Calculated properties

Hg2 Se1 Te1 (I-42m, #121) was studied in r2SCAN meta-GGA, where its calculated band gap equals 0.0 eV. Ba1 O6 Sr1 Zr2 (R3m, #160) (pressurized to 5 GPa) was studied in DFT (PBEsol), where its unit-cell edge length a equals 5.819 Å, its lattice parameter c equals 14.29 Å, its ρ_calc equals 5.987 g/cm³, its mean nearest-neighbor separation equals 2.192 Å, its shortest Sr–X distance (X in the first shell) equals 2.732 Å and its longest Sr bond length in the first coordination shell equals 2.732 Å. S1 Se7 V4 (P3m1, #156) (spin-paired calculation) was studied in rVV10, where its cell volume per atom equals 20 Å3/atom. CoPt5 (Cmmm) was studied in WC, where its density of states within about 0.2 eV of the Fermi energy equals 1.293 states/eV per atom, its spin polarization near the Fermi level equals -31.99 % and its highest spin moment of any atom equals 2.124 μ_B.